First-principles data

compound	case	functional	remark	energy of the transition state less that on the clean surface, both relative to the gas [eV]
dissociation of adsorbed CH3OH to adsorbed CH3O and H on Mo(321) with 1.8 preadsorbed acetylacetonate ligands per nm²	1.67 nm² cell, acac: acetylacetonate	rev-vdW-DF2	this method missed its lab check on clean surfaces' barriers; the layer has a lower arrangement that the search missed; the clean surface's cell may differ in width	-0.01